Simulation summary

HfTaZrSi6 in P2 | DFT (PBEsol) | computed band gap: 0.0 eV